According to r2SCAN+D4, trigonal Sb4AsTe7 (P-3m1, trigonal) has a net magnetic moment μ of 0.00 Bohr magnetons per atom.
According to HSEsol, orthorhombic BaZn2O3 (Immm, orthorhombic) has a net magnetic moment μ of 0.00 Bohr magnetons per atom.